HSEsol+SOC run on WMo2VSe8 (space group Pmm2), neutral W-on-Se antisite (next to 2 Mo and 1 V), 24-atom cell finished: density of states within about 0.4 eV of the Fermi level = 0.025 states/eV per atom
hybrid DFT (HSE06) run on rock-salt titanium(IV) carbide, substitutional sulfur impurity at the carbon site, 1 in 27 finished: density of states within about 0.4 eV of the Fermi level = 0.129 states/eV per atom
DFT-PBEsol run on Zr₅N₅O₂ (space group C2/m), neutral vacant zirconium site (next to 5 N and 2 O), 36-atom cell finished: density of states within about 0.4 eV of the Fermi level = 0.176 states/eV per atom
HISS run on Cu₂Ni₇La₃ (space group C2/m) finished: density of states within about 0.4 eV of the Fermi level = 0.391 states/eV per atom
DFT (r2SCAN) run on ZnTi₄Ge₇ (space group I4̄m2) finished: density of states within about 0.4 eV of the Fermi level = 0.372 states/eV per atom
GFN1-xTB (tight binding) run on VW₃S₇Se (space group Pm) (remark: doubtful: it relaxed to a cell whose proportions differ from the given one's by over 8%) finished: density of states within about 0.4 eV of the Fermi level = 0.457 states/eV per atom
DFT (r2SCAN) run on Sc2HfTaC4 (space group P2/m) finished: density of states within about 0.4 eV of the Fermi level = 0.314 states/eV per atom
DFT (r2SCAN) run on InCu₂Pd (space group P4/mmm), neutral copper on the palladium site, 32-atom cell finished: density of states within about 0.4 eV of the Fermi level = 0.353 states/eV per atom
DFT-PBEsol run on Ti2Ga5 (space group P4/mbm) finished: density of states within about 0.4 eV of the Fermi level = 0.554 states/eV per atom
OFR2 run on IrFe₃Sc₂ (space group R3̄m) finished: density of states within about 0.4 eV of the Fermi level = 0.713 states/eV per atom, spin polarisation near the Fermi level = -8.63 %, largest spin moment on one atom = 2.366 μB
MS-PBEl run on Zr3TiSeTe7 (space group P3m1), neutral Se-on-Te antisite (site 7 of 7), 36-atom cell finished: density of states within about 0.4 eV of the Fermi level = 0.392 states/eV per atom
DFT-PBEsol run on Co₂Fe₉Mn (space group P4/mmm), neutral vacant iron site (site 4 of 4), 24-atom cell finished: density of states within about 0.4 eV of the Fermi level = 1.062 states/eV per atom, spin polarisation near the Fermi level = 13.41 %, net spin moment of the cell = 47.1 μB, largest spin moment on one atom = 2.555 μB
MS1 run on In₃Hf₂Mg (space group P4/mmm) finished: density of states within about 0.4 eV of the Fermi level = 0.507 states/eV per atom
DFT (r2SCAN) run on Nb₃Ta₂CN₄ (space group P6̄m2), substitutional oxygen impurity at the nitrogen site (next to 3 Nb and 3 Ta), 1 in 16 finished: density of states within about 0.4 eV of the Fermi level = 0.255 states/eV per atom
DFT (r2SCAN) run on Mn₅Si₃ (space group P6₃/mcm) finished: density of states within about 0.4 eV of the Fermi level = 0.926 states/eV per atom
AM05 run on SnCo₂Hf₄Sb (space group P1̄) finished: density of states within about 0.4 eV of the Fermi level = 0.770 states/eV per atom